With r2SCAN meta-GGA, we obtain for Zr3Ru2Ag (space group P4/mmm) an optical absorption per unit volume of a small spherical particle in water between 400 and 700 nm of 14 μm²/μm³ and an optical absorption per unit volume of a small spherical particle in water between 700 and 1350 nm of 4.6 μm²/μm³.

With r2SCAN+SOC, we obtain for MnNi$_{7}$ (space group Fm$\bar{3}$m) a magnetic polarization J (spin only) of 1.14 T.

With r2SCAN+rVV10, we obtain for tetragonal AgTe$_{2}$Tm a CBM effective mass of 0.51 m_e.

With r2SCAN meta-GGA, we obtain for HfInNiPt (space group F$\bar{4}$3m) an interband part of Im ε(ω) at a photon energy of 3 eV of 11 and an interband part of Im ε(ω) at a photon energy of 5 eV of 13.

With r2SCAN+rVV10, we obtain for Ce(IO₃)₄ (space group P4₂/n) a mean Bader basin volume V$_{Bader}$ of Ce of 15.0 Å3, a mean Bader basin volume V$_{Bader}$ of I of 16.6 Å3 and a mean Bader basin volume V$_{Bader}$ of O of 14.4 Å3.

With r2SCAN+U, we obtain for CrNaO$_{8}$U$_{2}$ (space group Cmmm) a N$_{v}$ at 300 K of 6.6e+19 per cm³, a splitting between the top valence band and the next same-spin band of 0.26 eV and an absolute VBM↑–VBM↓ separation of 0.44 eV.

With r2SCAN meta-GGA, we obtain for CdCuF$_{6}$Tl$_{2}$ (space group I4/mmm) a valence-band hole effective mass within the ab plane of 6.9 m_e and a m*$_{h}$,∥c of 1.7 m_e.

Calculations on Ag$_{3}$Ba$_{3}$Sr$_{2}$ (space group Cmcm) with r2SCAN meta-GGA yield an orbital-resolved DOS at E$_{F}$ for Ba 5d (eV⁻¹ per Ba atom) of 0.95, an orbital-resolved DOS at E$_{F}$ for Sr 4d (eV⁻¹ per Sr atom) of 0.71 and an orbital-resolved DOS at E$_{F}$ for Ag 4d (eV⁻¹ per Ag atom) of 0.027.

With r2SCAN meta-GGA, we obtain for Cu$_{2}$Pd$_{3}$Y (space group P6/mmm) a mean Bader basin volume V$_{Bader}$ of Y of 16.1 Å3, a mean Bader basin volume V$_{Bader}$ of Pd of 18.9 Å3 and a mean Bader basin volume V$_{Bader}$ of Cu of 13.3 Å3.

Calculations on Mn2FeB2 (space group Cmmm) with r2SCAN meta-GGA yield a 3d-projected electron count per Mn site in the occupied bands of 5.8, a band center ε_3d − E$_{F}$ of occupied Mn states of -2.36 eV, a 3d-projected electron count per Fe site in the occupied bands of 6.7, a band center ε_3d − E$_{F}$ of occupied Fe states of -2.48 eV, a 2p-projected electron count per B site in the occupied bands of 2.7 and a band center ε_2p − E$_{F}$ of occupied B states of -5.26 eV.

With r2SCAN+rVV10, we obtain for K$_{8}$O$_{6}$Pu (space group R$\bar{3}$) a Pu local moment of 2.18 Bohr magnetons and an O local moment of -0.08 Bohr magnetons.

With r2SCAN+U, we obtain for Nd$_{2}$NiO$_{4}$ (space group Cmce) a mean Bader basin volume V$_{Bader}$ of Nd of 16.4 Å3, a mean Bader basin volume V$_{Bader}$ of Ni of 8.0 Å3 and a mean Bader basin volume V$_{Bader}$ of O of 12.8 Å3.